* orthorhombic Cd3Mg4O7 (Imm2, #44), +1% [010] uniaxial strain: GGA-PBEsol average volume per atom 13.6 Å^3/atom
* hexagonal Ag6MgO4 (P63mc, #186): GGA-PBE average volume per atom 14.5 Å^3/atom
* orthorhombic Ti2TaAl3 (Pmmm, #47), +1% isotropic strain within the (100) plane: GGA-PBEsol average volume per atom 16.2 Å^3/atom
* monoclinic CoRuNi2Ge4 (Pm, #6), -2.4% [010] uniaxial strain: SevenNet-0 (machine-learned potential) (remark: doubtful: it relaxed to a cell whose proportions differ from the given one's by over 8%) strain-induced change in total energy 0.360 meV atom⁻¹, σ_uniaxial (tensile > 0) -0.345 GPa